Computed values

[DFT (r2SCAN)] orthorhombic TaNb11Si11B (space group Imm2, #44), (001)-oriented surface: γ_surf = 1.78 J m⁻²
[r2SCAN+rVV10] CsCl-type barium selenide: net magnetic moment μ = 0.00 μB per atom
[r2SCAN+rVV10] ZnGaGeAs3 (space group C2221): hydrogenic donor binding energy = 3.1 meV, effective donor Bohr radius aD = 160.5 Å, static dielectric constant for point-charge screening = 14.5
[DFT (r2SCAN)] Mg2RhV3O8 (space group R-3m): net magnetic moment μ = 0.43 μB per atom
[hybrid DFT (HSE06)] Sn5O6 (space group P2/c): calculated energy band gap = 1.17 eV
[DFT (r2SCAN)] monoclinic zirconium pyroarsenate (space group P21, #4), (10-1)-oriented surface: ionization potential = 8.79 eV
[DFT (r2SCAN)] tetragonal CoNi12Ga2Sb (space group I4/mmm, #139), H interstitial defect (H_i): binding energy Eb of one inserted H atom = 0.18 eV, V(host + one H atom) − V(host) = 1.6 Å^3, change in the cell's net magnetic moment due to a single hydrogen interstitial = -1.15 Bohr magnetons, decrease in total magnetic moment on adding one H atom = 1.15 Bohr magnetons
[DFT (r2SCAN)] tetragonal MnReO5 (space group I-4, #82): heat of formation = -1.79 eV atom⁻¹
[hybrid DFT (HSE06)] monoclinic HgCdP4 (space group P21/c, #14): calculated lowest direct bandgap = 1.05 eV, calculated energy gap including spin-orbit interaction = 0.96 eV
[DFT (r2SCAN)] CuAl2-type iron digermanide, (112)-oriented surface: γ_surf = 1.17 J m⁻²
[r2SCAN+rVV10] orthorhombic Sr4ZnPbN2 (space group Cmmm, #65): net magnetic moment μ = 0.00 μB per atom
[r2SCAN+U+rVV10] monoclinic NiW2O7 (space group P2/c, #13): average volume per atom = 11.2 Å3/atom
[DFT (r2SCAN)] Pt5Hg2AlSi7 (space group R3m): calculated energy band gap = 0.00 eV
[r2SCAN+rVV10] Na2Pt2In (space group P-3m1): rigidity modulus = 21 GPa, Young's modulus = 57 GPa
[DFT (r2SCAN)] hexagonal Hf5Ge2N4 (space group P-6m2, #187): density ρ = 12.09 g/cm^3, atomisation energy per atom = 6.76 eV atom⁻¹, D(EF) = 0.288 per eV per atom
[DFT (r2SCAN)] hexagonal La2Os3Zn (space group P63/mmc, #194): heat of formation = -0.10 eV atom⁻¹
[r2SCAN+rVV10] KZnHTe (space group P21/m): K0 = 16 GPa
[DFT (r2SCAN)] Ba3La2GeS4 (space group Cm), (20-1) surface: γ_surf = 0.49 J m⁻²
[HSE06+D3] rhombohedral YBi3O6 (space group R3m, #160): heat of formation = -1.73 eV atom⁻¹
[the study of doping limits (r2SCAN, against HSE06's band edges)] LaAlN2 (space group P21/c): p-type Fermi-level pinning energy above the valence-band maximum = 0.72 eV, n-type doping limit below the CBM = 0.24 eV, max(n-type doping limit below CBM, p-type doping limit above VBM) = 0.72 eV
[DFT (r2SCAN)] trigonal CaRhTeO6 (space group P312, #149): heat of formation = -1.61 eV atom⁻¹
[DFT (r2SCAN)] monoclinic TiWO4 (space group P21/c, #14), (100)-oriented surface: γ_surf = 1.63 J m⁻²
[DFT (r2SCAN)] RhTi2Te4 (space group C2/m), (001) surface: γ_surf = 0.27 J m⁻²
[hybrid DFT (HSE06)] BaAcMgFeO5 (space group P4mm): maximum on-site magnetic moment = 3.74 Bohr magnetons, magnetic polarization J = 0.00 T, energy change from FM to the most stable non-FM ordering = -143 meV per magnetic atom